DFT results

r2SCAN+rVV10 predicts that BaPb2Sn3Se6 (C2/m) has a formation energy per atom of -0.81 eV per atom.